Relaxed structures from a DFT study of Ti substituting for Si at the (211) twin boundary in C11b MoSi2

They can include metastable forms and reference structures, such as a clean host or a free molecule. Learned potentials proposed many of the starting structures, and made any amorphous part.

A periodic cell (Mo54Si107Ti), relaxed in r2SCAN with the first 27 atoms held:
162
Lattice="9.3072 3.9741 0 -2.8638 7.9482 0 0 0 25.7905" pbc="T T T"
Si 2.416 1.408 0
Mo 4.375 2.888 0
Si -0.39 4.099 0
Si 6.769 4.099 0
Si 4.564 5.382 0
Mo -0.637 6.862 0
Mo 6.523 6.862 0
Si 1.757 8.073 0
Si 6.712 9.357 0
Si 1.405 5.664 1.226
Si 8.564 5.664 1.226
Si 3.553 9.638 1.226
Mo 1.447 3.079 1.564
Mo 3.594 7.053 1.564
Mo 5.742 11.027 1.564
Si 3.587 4.451 1.991
Si -1.425 8.425 1.991
Si 5.735 8.425 1.991
Si 3.587 4.451 23.8
Si -1.425 8.425 23.8
Si 5.735 8.425 23.8
Mo 1.447 3.079 24.226
Mo 3.594 7.053 24.226
Mo 5.742 11.027 24.226
Si 1.405 5.664 24.564
Si 8.564 5.664 24.564
Si 3.553 9.638 24.564
Si 3.614 1.919 2.446
Si -1.397 5.893 2.445
Si 5.761 5.893 2.446
Mo 5.719 3.32 2.944
Mo 0.708 7.295 2.945
Mo 7.868 7.295 2.943
Si 0.694 4.713 3.424
Si 7.852 4.713 3.424
Si 2.84 8.687 3.426
Si 0.725 2.184 3.845
Si 2.872 6.159 3.849
Si 5.02 10.132 3.846
Mo 2.865 3.579 4.331
Mo -2.145 7.553 4.329
Mo 5.013 7.553 4.33
Si 5.006 4.989 4.83
Si -0.003 8.963 4.83
Si 7.155 8.964 4.828
Si 5.019 2.449 5.256
Si 0.01 6.425 5.254
Si 7.168 6.424 5.252
Mo 0.005 3.844 5.75
Mo 7.162 3.843 5.747
Mo 2.152 7.818 5.754
Si 0 1.265 6.212
Si 2.147 5.241 6.221
Si 4.295 9.213 6.214
Si 2.152 2.705 6.681
Si 4.296 6.68 6.685
Si 6.447 10.655 6.679
Mo 4.293 4.099 7.143
Mo -0.714 8.074 7.145
Mo 6.441 8.076 7.14
Si -0.721 5.494 7.639
Si 6.438 5.497 7.637
Si 1.424 9.466 7.658
Si -0.707 2.955 8.068
Si 6.448 2.954 8.069
Si 1.436 6.928 8.087
Mo 8.592 4.366 8.549
Mo 1.432 4.367 8.567
Mo 3.579 8.338 8.573
Si 1.431 1.786 9.049
Si 5.727 9.737 9.04
Si 3.57 5.76 9.052
Si 3.608 3.232 9.485
Si -1.401 7.202 9.471
Si 5.751 7.203 9.472
Mo -1.422 4.622 9.941
Mo 5.744 4.628 9.937
Mo 0.718 8.591 9.972
Si 7.833 6.028 10.438
Si 0.681 5.998 10.479
Si 2.829 10.01 10.469
Si 0.699 3.479 10.901
Si 7.868 3.496 10.879
Si 2.911 7.479 10.912
Mo 0.67 0.894 11.31
Mo 2.874 4.843 11.33
Mo 5.021 8.849 11.326
Si 2.903 2.297 11.683
Si -2.152 6.247 11.654
Si 5.033 6.239 11.676
Si -0.281 2.538 12.895
Si 4.699 3.826 12.895
Mo -0.194 4.984 12.895
Mo 7.077 5.055 12.895
Ti 1.591 6.643 12.896
Si 6.795 7.772 12.895
Si -0.518 7.884 12.896
Mo 2.172 9.108 12.895
Si 4.1 10.536 12.895
Si 2.902 2.297 14.108
Si -2.152 6.247 14.136
Si 5.032 6.239 14.115
Mo 0.669 0.894 14.48
Mo 2.874 4.843 14.46
Mo 5.02 8.849 14.464
Si 0.698 3.479 14.889
Si 7.868 3.496 14.912
Si 2.911 7.48 14.878
Si 0.681 5.998 15.312
Si 2.829 10.01 15.321
Si 7.832 6.028 15.352
Mo -1.422 4.622 15.85
Mo 0.718 8.59 15.818
Mo 5.744 4.627 15.854
Si 3.608 3.232 16.305
Si -1.401 7.202 16.319
Si 5.751 7.203 16.318
Si 1.431 1.786 16.742
Si 3.57 5.76 16.738
Si 5.727 9.737 16.75
Mo 1.432 4.367 17.223
Mo 8.592 4.365 17.242
Mo 3.578 8.338 17.217
Si -0.707 2.955 17.722
Si 6.448 2.954 17.721
Si 1.436 6.928 17.704
Si 1.424 9.466 18.133
Si -0.721 5.494 18.151
Si 6.438 5.497 18.153
Mo 4.293 4.099 18.647
Mo -0.714 8.074 18.645
Mo 6.441 8.076 18.651
Si 2.152 2.705 19.11
Si 4.296 6.68 19.105
Si 6.446 10.655 19.112
Si 0.001 1.265 19.578
Si 2.147 5.241 19.569
Si 4.295 9.212 19.576
Mo 0.005 3.844 20.04
Mo 7.162 3.843 20.043
Mo 2.152 7.818 20.036
Si 5.019 2.449 20.534
Si 0.01 6.425 20.536
Si 7.168 6.424 20.538
Si 5.006 4.989 20.96
Si -0.003 8.963 20.96
Si 7.155 8.964 20.963
Mo 2.865 3.579 21.46
Mo -2.145 7.553 21.462
Mo 5.013 7.553 21.461
Si 0.725 2.184 21.945
Si 2.872 6.159 21.942
Si 5.02 10.132 21.944
Si 0.694 4.713 22.366
Si 7.852 4.713 22.366
Si 2.84 8.687 22.364
Mo 5.719 3.32 22.846
Mo 0.708 7.295 22.846
Mo 7.868 7.295 22.847
Si 3.614 1.919 23.344
Si -1.397 5.893 23.345
Si 5.762 5.893 23.344

A slab (Mo54Si107Ti), relaxed in r2SCAN with the first 27 atoms held:
162
Lattice="9.3072 3.9741 0 -2.8638 7.9482 0 0 0 37.88" pbc="T T F"
Si 3.594 4.459 16.245
Si -1.418 8.433 16.245
Si 5.742 8.433 16.245
Mo 1.453 3.088 16.674
Mo 3.601 7.062 16.674
Mo 5.749 11.036 16.674
Si 1.408 5.668 17.004
Si 8.568 5.668 17.004
Si 3.556 9.642 17.004
Si 2.414 1.414 18.241
Mo 4.373 2.893 18.238
Si -0.395 4.103 18.222
Si 6.764 4.103 18.222
Si 4.562 5.388 18.241
Mo -0.639 6.867 18.238
Mo 6.521 6.867 18.238
Si 1.752 8.077 18.222
Si 6.71 9.362 18.241
Si 1.387 5.667 19.472
Si 8.547 5.667 19.472
Si 3.535 9.641 19.472
Mo 1.431 3.083 19.799
Mo 3.579 7.056 19.799
Mo 5.727 11.031 19.799
Si 3.576 4.454 20.228
Si -1.435 8.428 20.228
Si 5.724 8.428 20.228
Si 2.682 2.358 6.5
Si 4.83 6.333 6.5
Si 6.978 10.307 6.5
Mo 0.69 0.852 6.986
Mo 2.838 4.826 6.986
Mo 4.985 8.8 6.986
Si 0.678 3.493 7.382
Si 7.837 3.493 7.382
Si 2.825 7.467 7.382
Si 0.742 5.977 7.827
Si 7.902 5.977 7.827
Si 2.89 9.951 7.827
Mo -1.429 4.635 8.3
Mo 5.73 4.635 8.3
Mo 0.719 8.609 8.3
Si 3.606 3.22 8.678
Si -1.406 7.194 8.678
Si 5.754 7.194 8.678
Si 1.425 1.798 9.207
Si 3.573 5.772 9.207
Si 5.721 9.747 9.207
Mo 1.433 4.366 9.72
Mo 8.592 4.366 9.72
Mo 3.581 8.34 9.72
Si -0.712 2.966 10.15
Si 6.448 2.965 10.15
Si 1.436 6.94 10.15
Si -0.714 5.508 10.584
Si 6.445 5.508 10.584
Si 1.434 9.482 10.584
Mo 4.307 4.11 11.089
Mo -0.704 8.084 11.089
Mo 6.455 8.084 11.089
Si 2.161 2.71 11.557
Si 4.309 6.684 11.557
Si 6.457 10.659 11.557
Si 0.008 1.279 12.024
Si 2.156 5.253 12.024
Si 4.303 9.227 12.024
Mo 0.008 3.852 12.5
Mo 7.167 3.852 12.5
Mo 2.156 7.826 12.5
Si 5.029 2.456 12.981
Si 0.018 6.43 12.981
Si 7.177 6.43 12.981
Si 5.015 4.998 13.4
Si 0.003 8.972 13.4
Si 7.163 8.972 13.4
Mo 2.876 3.588 13.909
Mo -2.136 7.562 13.909
Mo 5.024 7.562 13.909
Si 0.733 2.193 14.389
Si 2.881 6.167 14.39
Si 5.029 10.141 14.389
Si 0.699 4.723 14.807
Si 7.859 4.723 14.807
Si 2.847 8.697 14.807
Mo 5.726 3.331 15.301
Mo 0.715 7.305 15.301
Mo 7.874 7.305 15.301
Si 3.62 1.927 15.789
Si -1.391 5.901 15.789
Si 5.768 5.901 15.789
Si 3.603 1.924 20.688
Si -1.409 5.897 20.686
Si 5.749 5.897 20.689
Mo 5.708 3.325 21.181
Mo 0.697 7.3 21.18
Mo 7.855 7.299 21.179
Si 0.681 4.717 21.666
Si 7.839 4.716 21.666
Si 2.828 8.692 21.668
Si 0.714 2.186 22.085
Si 2.862 6.161 22.086
Si 5.009 10.133 22.086
Mo 2.853 3.582 22.561
Mo -2.157 7.555 22.56
Mo 5.002 7.555 22.562
Si 4.99 4.993 23.08
Si -0.017 8.971 23.075
Si 7.141 8.968 23.071
Si 5.009 2.451 23.493
Si 0.001 6.428 23.489
Si 7.159 6.424 23.488
Mo -0.009 3.846 23.979
Mo 7.151 3.845 23.983
Mo 2.14 7.825 23.987
Si -0.008 1.268 24.454
Si 2.138 5.248 24.456
Si 4.284 9.219 24.461
Si 2.14 2.707 24.933
Si 4.283 6.681 24.928
Si 6.432 10.651 24.924
Mo 4.281 4.102 25.377
Mo -0.73 8.076 25.372
Mo 6.431 8.077 25.374
Si -0.719 5.503 25.85
Si 6.433 5.499 25.855
Si 1.417 9.483 25.878
Si -0.719 2.949 26.318
Si 6.427 2.955 26.335
Si 1.419 6.946 26.343
Mo 1.423 4.365 26.772
Mo 8.581 4.351 26.774
Mo 3.577 8.334 26.802
Si 1.429 1.777 27.306
Si 3.566 5.747 27.274
Si 5.716 9.732 27.296
Si -1.442 7.177 27.73
Si 5.715 7.19 27.734
Si 3.528 3.19 27.844
Mo -1.434 4.603 28.159
Mo 5.713 4.612 28.162
Mo 0.695 8.587 28.178
Si 0.696 6.038 28.677
Si 7.844 6.012 28.664
Si 2.808 9.997 28.702
Si 0.745 3.463 29.128
Si 7.88 3.464 29.185
Si 2.878 7.446 29.196
Mo 0.666 0.877 29.557
Mo 2.85 4.915 29.558
Mo 5.014 8.858 29.588
Si 5.029 6.231 30.037
Si -2.111 6.212 30.064
Si 4.914 3.727 30.526
Si -0.062 7.736 30.516
Si 7.163 7.699 30.482
Ti 2.622 2.391 30.666
Mo 0.013 5.057 30.895
Mo 7.118 5.086 30.886
Mo 2.148 9.038 30.945
Si -0.09 2.535 31.36
Si 1.965 6.572 31.396
Si 4.125 10.57 31.359

A slab (Mo54Si107Ti), relaxed in r2SCAN with the first 27 atoms held:
162
Lattice="9.3072 3.9741 0 -2.8638 7.9482 0 0 0 37.88" pbc="T T F"
Si 3.594 4.459 16.245
Si -1.418 8.433 16.245
Si 5.742 8.433 16.245
Mo 1.453 3.088 16.674
Mo 3.601 7.062 16.674
Mo 5.749 11.036 16.674
Si 1.408 5.668 17.004
Si 8.568 5.668 17.004
Si 3.556 9.642 17.004
Si 2.414 1.414 18.241
Mo 4.373 2.893 18.238
Si -0.395 4.103 18.222
Si 6.764 4.103 18.222
Si 4.562 5.388 18.241
Mo -0.639 6.867 18.238
Mo 6.521 6.867 18.238
Si 1.752 8.077 18.222
Si 6.71 9.362 18.241
Si 1.387 5.667 19.472
Si 8.547 5.667 19.472
Si 3.535 9.641 19.472
Mo 1.431 3.083 19.799
Mo 3.579 7.056 19.799
Mo 5.727 11.031 19.799
Si 3.576 4.454 20.228
Si -1.435 8.428 20.228
Si 5.724 8.428 20.228
Si 2.682 2.358 6.5
Si 4.83 6.332 6.5
Si 6.978 10.306 6.5
Mo 0.689 0.852 6.986
Mo 2.837 4.826 6.986
Mo 4.985 8.8 6.986
Si 0.677 3.492 7.382
Si 7.837 3.492 7.382
Si 2.825 7.467 7.382
Si 0.742 5.976 7.827
Si 7.902 5.976 7.827
Si 2.89 9.951 7.827
Mo -1.429 4.635 8.3
Mo 5.73 4.635 8.3
Mo 0.718 8.609 8.3
Si 3.606 3.22 8.678
Si -1.406 7.194 8.678
Si 5.753 7.194 8.678
Si 1.425 1.798 9.207
Si 3.573 5.772 9.207
Si 5.721 9.746 9.207
Mo 1.433 4.366 9.72
Mo 8.592 4.366 9.72
Mo 3.581 8.34 9.72
Si -0.712 2.965 10.15
Si 6.448 2.965 10.15
Si 1.436 6.939 10.15
Si -0.714 5.507 10.584
Si 6.445 5.507 10.584
Si 1.434 9.481 10.584
Mo 4.307 4.109 11.089
Mo -0.704 8.084 11.089
Mo 6.455 8.084 11.089
Si 2.161 2.71 11.556
Si 4.309 6.684 11.556
Si 6.457 10.658 11.556
Si 0.008 1.279 12.024
Si 2.155 5.253 12.024
Si 4.303 9.227 12.024
Mo 0.008 3.852 12.501
Mo 7.167 3.852 12.501
Mo 2.156 7.826 12.501
Si 5.029 2.456 12.981
Si 0.018 6.43 12.981
Si 7.177 6.43 12.981
Si 5.014 4.998 13.4
Si 0.003 8.972 13.4
Si 7.162 8.972 13.4
Mo 2.876 3.588 13.909
Mo -2.136 7.562 13.909
Mo 5.024 7.562 13.909
Si 0.733 2.192 14.389
Si 2.881 6.167 14.389
Si 5.029 10.141 14.389
Si 0.699 4.723 14.807
Si 7.859 4.723 14.807
Si 2.847 8.697 14.807
Mo 5.726 3.331 15.302
Mo 0.715 7.305 15.302
Mo 7.874 7.305 15.301
Si 3.62 1.927 15.788
Si -1.392 5.901 15.788
Si 5.768 5.901 15.788
Si 3.602 1.923 20.687
Si -1.409 5.897 20.686
Si 5.75 5.897 20.686
Mo 5.707 3.324 21.181
Mo 0.696 7.299 21.183
Mo 7.856 7.299 21.181
Si 0.68 4.716 21.667
Si 7.839 4.715 21.665
Si 2.828 8.689 21.666
Si 0.713 2.186 22.085
Si 2.861 6.16 22.086
Si 5.009 10.133 22.085
Mo 2.852 3.58 22.563
Mo -2.158 7.555 22.563
Mo 5.001 7.554 22.561
Si 4.992 4.992 23.071
Si -0.02 8.967 23.077
Si 7.141 8.968 23.071
Si 5.009 2.45 23.49
Si -0.002 6.427 23.491
Si 7.159 6.426 23.488
Mo -0.008 3.848 23.987
Mo 7.149 3.845 23.981
Mo 2.139 7.82 23.986
Si -0.011 1.269 24.456
Si 2.136 5.245 24.459
Si 4.284 9.215 24.459
Si 2.136 2.706 24.927
Si 4.282 6.678 24.926
Si 6.432 10.652 24.925
Mo 4.279 4.1 25.373
Mo -0.73 8.077 25.383
Mo 6.428 8.075 25.371
Si 6.436 5.499 25.848
Si -0.728 5.507 25.861
Si 1.42 9.47 25.863
Si -0.727 2.959 26.33
Si 6.433 2.954 26.323
Si 1.419 6.936 26.337
Mo 1.422 4.369 26.797
Mo 8.58 4.352 26.775
Mo 3.571 8.328 26.798
Si 1.408 1.785 27.282
Si 3.558 5.753 27.298
Si 5.719 9.731 27.29
Si 3.56 3.206 27.738
Si 5.709 7.183 27.726
Si -1.439 7.184 27.79
Mo -1.459 4.609 28.161
Mo 5.707 4.61 28.155
Mo 0.696 8.598 28.179
Si 0.691 6.015 28.697
Si 7.846 6.013 28.671
Si 2.829 9.993 28.671
Si 0.723 3.467 29.174
Si 7.87 3.468 29.166
Si 2.861 7.439 29.217
Mo 0.645 0.94 29.558
Mo 2.864 4.864 29.591
Mo 5.004 8.851 29.57
Si 2.85 2.279 30.14
Si -2.194 6.202 30.146
Si 5.02 6.221 30.056
Si 4.962 3.719 30.474
Si 7.112 7.687 30.478
Ti -0.146 7.711 30.647
Mo -0.021 5.039 30.918
Mo 7.095 5.06 30.906
Mo 2.141 9.065 30.926
Si 4.168 10.523 31.329
Si -0.185 2.548 31.382
Si 1.984 6.517 31.38

A slab (Mo54Si107Ti), relaxed in r2SCAN with the first 27 atoms held:
162
Lattice="9.3072 3.9741 0 -2.8638 7.9482 0 0 0 37.88" pbc="T T F"
Si 3.594 4.459 16.245
Si -1.418 8.433 16.245
Si 5.742 8.433 16.245
Mo 1.453 3.088 16.674
Mo 3.601 7.062 16.674
Mo 5.749 11.036 16.674
Si 1.408 5.668 17.004
Si 8.568 5.668 17.004
Si 3.556 9.642 17.004
Si 2.414 1.414 18.241
Mo 4.373 2.893 18.238
Si -0.395 4.103 18.222
Si 6.764 4.103 18.222
Si 4.562 5.388 18.241
Mo -0.639 6.867 18.238
Mo 6.521 6.867 18.238
Si 1.752 8.077 18.222
Si 6.71 9.362 18.241
Si 1.387 5.667 19.472
Si 8.547 5.667 19.472
Si 3.535 9.641 19.472
Mo 1.431 3.083 19.799
Mo 3.579 7.056 19.799
Mo 5.727 11.031 19.799
Si 3.576 4.454 20.228
Si -1.435 8.428 20.228
Si 5.724 8.428 20.228
Si 2.682 2.36 6.5
Si 4.83 6.334 6.5
Si 6.978 10.308 6.5
Mo 0.69 0.853 6.986
Mo 2.837 4.827 6.986
Mo 4.985 8.802 6.986
Si 0.677 3.494 7.382
Si 7.837 3.494 7.382
Si 2.825 7.468 7.382
Si 0.742 5.978 7.827
Si 7.902 5.978 7.827
Si 2.89 9.952 7.827
Mo -1.43 4.637 8.3
Mo 5.73 4.636 8.3
Mo 0.718 8.611 8.3
Si 3.605 3.221 8.678
Si -1.406 7.195 8.678
Si 5.753 7.195 8.678
Si 1.425 1.799 9.207
Si 3.573 5.774 9.207
Si 5.721 9.748 9.207
Mo 1.433 4.367 9.721
Mo 8.592 4.367 9.721
Mo 3.581 8.341 9.721
Si -0.712 2.966 10.15
Si 6.448 2.966 10.15
Si 1.436 6.94 10.15
Si -0.714 5.508 10.584
Si 6.445 5.508 10.584
Si 1.434 9.482 10.584
Mo 4.307 4.11 11.09
Mo -0.704 8.084 11.09
Mo 6.455 8.085 11.09
Si 2.161 2.711 11.556
Si 4.309 6.685 11.557
Si 6.457 10.659 11.557
Si 0.007 1.28 12.024
Si 2.155 5.254 12.024
Si 4.303 9.228 12.024
Mo 0.008 3.853 12.501
Mo 7.167 3.853 12.501
Mo 2.156 7.827 12.501
Si 5.029 2.457 12.981
Si 0.018 6.431 12.981
Si 7.177 6.431 12.981
Si 5.014 4.998 13.4
Si 0.003 8.972 13.4
Si 7.162 8.973 13.4
Mo 2.876 3.588 13.909
Mo -2.136 7.562 13.909
Mo 5.024 7.562 13.909
Si 0.733 2.193 14.389
Si 2.881 6.167 14.389
Si 5.029 10.141 14.389
Si 0.699 4.724 14.807
Si 7.859 4.724 14.807
Si 2.847 8.698 14.807
Mo 5.726 3.331 15.302
Mo 0.715 7.305 15.302
Mo 7.874 7.305 15.302
Si 3.62 1.927 15.788
Si -1.392 5.901 15.788
Si 5.768 5.901 15.788
Si 3.603 1.924 20.684
Si -1.409 5.898 20.686
Si 5.751 5.898 20.685
Mo 5.709 3.325 21.183
Mo 0.698 7.301 21.183
Mo 7.855 7.3 21.182
Si 0.68 4.718 21.667
Si 7.84 4.717 21.666
Si 2.829 8.692 21.666
Si 0.713 2.188 22.086
Si 2.862 6.161 22.084
Si 5.009 10.134 22.085
Mo 2.855 3.583 22.559
Mo -2.159 7.555 22.559
Mo 5 7.557 22.563
Si 4.993 4.997 23.072
Si -0.021 8.971 23.066
Si 7.142 8.969 23.073
Si 5.009 2.457 23.491
Si -0.004 6.427 23.491
Si 7.158 6.428 23.49
Mo 7.152 3.849 23.987
Mo -0.009 3.85 23.987
Mo 2.139 7.823 23.991
Si -0.012 1.271 24.456
Si 2.138 5.246 24.456
Si 4.289 9.219 24.46
Si 2.137 2.71 24.923
Si 4.287 6.681 24.931
Si 6.437 10.652 24.924
Mo 4.282 4.108 25.375
Mo -0.736 8.085 25.361
Mo 6.431 8.077 25.373
Si -0.712 5.509 25.889
Si 6.432 5.503 25.855
Si 1.425 9.484 25.855
Si -0.729 2.95 26.325
Si 6.436 2.961 26.325
Si 1.419 6.949 26.311
Mo 1.436 4.329 26.785
Mo 8.585 4.354 26.796
Mo 3.579 8.336 26.796
Si 1.407 1.788 27.305
Si 3.538 5.755 27.326
Si 5.707 9.733 27.295
Si 3.576 3.21 27.73
Si -1.457 7.209 27.725
Si 5.713 7.187 27.732
Mo -1.476 4.588 28.168
Mo 5.71 4.619 28.161
Mo 0.69 8.617 28.168
Ti 0.718 6.031 28.742
Si 7.838 6.016 28.686
Si 2.84 10.008 28.678
Si 0.714 3.467 29.23
Si 7.887 3.467 29.206
Si 2.922 7.474 29.222
Mo 0.689 0.937 29.588
Mo 2.899 4.849 29.649
Mo 5.004 8.865 29.578
Si 2.891 2.271 30.05
Si -2.109 6.237 30.051
Si 5.045 6.223 30.066
Si 4.997 3.721 30.504
Si 7.077 7.704 30.526
Si -0.092 7.787 30.591
Mo 7.12 5.059 30.912
Mo 2.126 9.076 30.904
Mo -0.085 5.052 30.976
Si 1.904 6.568 31.328
Si -0.229 2.586 31.397
Si 4.126 10.542 31.404
